Calculated properties

LAK on r²SCAN geometries gives an O atom (bonded to 2 In and 2 Zn; 3.37 Å from the defect) at interstitial H (charge +1; as a hydroxyl; nearest metals Zn at 2.3 Å, In at 2.6 Å, In at 2.7 Å, In at 2.7 Å and In at 2.8 Å) in a-In-Zn-O (cation ratio In:Zn = 2:1) (remark: such values missed their lab check; a learned potential made the glass; the structure isn't a minimum in HSE06) a ¹⁷O NMR quadrupolar coupling parameter C_Q of -2.01 MHz.
r²SCAN+rVV10 predicts that the etch step *GaF + *N + HF(g) + H2O(g) → *GaF-F + *N-H + H2O(g), where F is shared with Ga (HF splitting its H-F bond over GaF and N, with H2O as the proton's relay) on GaN (0001) slab carrying 0.75 F per top Ga (N site with initial N–Ga bond lengths of 1.95, 1.97, 1.98 and 1.99 Å, cell area 1.05 nm²) (remark: other bonds change too; the polar slab has an unscreened field; the saddle covers only a later part of the step) has a gallium-fluorine distance in the transition-state geometry, for the bond that forms of 2.09 angstrom, an oxygen-hydrogen distance in the transition-state geometry, for the bond that forms of 1.58 angstrom, a nitrogen-hydrogen distance in the transition-state geometry, for the bond that forms of 1.44 angstrom, a F-H separation at the saddle point (bond broken in the reaction) of 0.97 angstrom, an O-H separation at the saddle point (bond broken in the reaction) of 1.11 angstrom and a lower limit of the imaginary vibrational frequency at the transition state of 499 1/cm.
r2SCAN predicts that a hydrogen–fluorine defect pair (H<sub>i</sub>–F<sub>O</sub>) in ferroelectric orthorhombic HfO<sub>2</sub> (charge -2, at a 3-fold site of O, C1 symmetry, local vibrational mode: the highest of 3) has a harmonic vibrational wavenumber of 1731 1/cm, a harmonic frequency calculated in the 96-atom host supercell with one k-point of 1743 1/cm and a wavenumber ν̃ in the harmonic approximation for ²H on the defect's H site of 1233 1/cm.
HSE06 on r²SCAN geometries predicts that an O atom (bonded to 1 In and 3 Zn; 3.67 Å from the defect) (the lower in coupling of 2 such) at interstitial H (charge +1; as a hydroxyl; nearest metals Zn at 2.2 Å, In at 2.5 Å, Zn at 2.5 Å, In at 2.5 Å and In at 2.6 Å) in amorphous oxide with a metal composition of In:Ga:Zn = 5:1:6 (remark: such values missed their lab check; a learned potential made the glass) has a ¹⁷O NMR quadrupolar coupling parameter C_Q of -2.14 MHz.
rev-vdW-DF2 gives the band of the O-H stretch of OH bonded to Ru and Si (one mode per cell) at the reacting site before the step O-Ru(C5H5)* + H2O → O-Ru(OH)* + CpH (earlier: RuCp2 binds at O-H and loses Cp as CpH) on α-cristobalite SiO<sub>2</sub>(101) with a single-silanol density of 4.9 nm⁻² (cell covering 1.6 square nanometres) (remark: not checked against measurements) an IR intensity per cell with the field normal to the surface of 6.5 km/mol.
RPBE//rev-vdW-DF2 gives SiH<sub>4</sub>* + I* → SiH<sub>3</sub>* + HI* on Si-terminated TaSi<sub>2</sub>(10-12) with an I precoverage of 6.5 per nm² (1.53 nm² of surface per periodic cell) (remark: not checked against measurements; the surface itself rearranges; an adsorbed state may be short-lived; the layer rearranges into a higher form than its reference, and a lower one may exist; the search may have missed a lower arrangement of the layer) a ΔE<sub>rxn</sub> (species adsorbed separately) of 0.52 eV.
HSE06 on r²SCAN geometries predicts that an O atom (bonded to 2 In and 1 Ga at 1.84 to 2.10 Å) in amorphous oxide with a metal composition of In:Ga:Zn = 1:4:1 (defect-free quenched configuration #3) (remark: such values missed their lab check; a learned potential made the glass) has a ¹⁷O NMR quadrupolar coupling parameter C_Q of 5.19 MHz.
transition-state theory on PBEsol gives a single Ir adatom on Mo(100) (remark: the same calculation in r2SCAN+rVV10 missed its lab check on barriers) an adatom hop rate per path along the easy diffusion direction at 25 °C of 1.8e-12 s⁻¹, an adatom hop rate per path along the easy diffusion direction at 100 °C of 1.2e-07 s⁻¹, an adatom hop rate per path along the easy diffusion direction at 250 °C of 0.039 s⁻¹ and an adatom hop rate per path along the easy diffusion direction at 400 °C of 44 s⁻¹.
r2SCAN predicts that cubic Ru1 Si1 (Pm-3m) ([210] tensile deformation with full transverse and shear relaxation) has a true tensile stress at 1% strain of 2.86 GPa, a true tensile stress at 2.5% strain of 7.30 GPa and a true tensile stress at 5% strain of 14.2 GPa.
r2SCAN predicts that a Ga atom (bonded to 5 O at 1.87 to 2.13 Å) in a-In-Ga-O (cation ratio In:Ga = 2:1) (defect-free quenched configuration #6) (remark: such values missed their lab check; a learned potential made the glass; the sign means little, as η is near 1) has a C_Q (e²qQ/h) of ⁷¹Ga of -18.3 MHz and an electric field gradient asymmetry parameter of 0.91.
HSE06 gives an O vacancy with added F near the interface of Al2O3 on Ge(001) (0.4 Å into the amorphous Al2O3 from interface 1, the upper (001) face of Ge against Al2O3) (remark: one site in one model; this method missed its lab check) an isotropic Ge-73 hyperfine coupling constant of the atom with the largest spin density, charge state 0 of -352.4 MHz.
a mean-field microkinetic model on rev-vdW-DF2 (worse than guessing on published processes) predicts that thermal ALD of Ni on Ni(111) from Ni(dmap)2, then H2 (doses: 10 Pa for 2 s then 100 Pa for 10 s, with 5 s purges, dmap: 1-dimethylamino-2-propoxide) (remark: this model missed its lab check; may miss an oxide, with no Hubbard U; the model has no sink for the precursor's carbon, so any that stays limits growth; the precursor may go on decomposing, so the real window may end far lower; the film may be impure) has an onset temperature of the ALD window in a scan from 50 to 400 °C of 200 °C.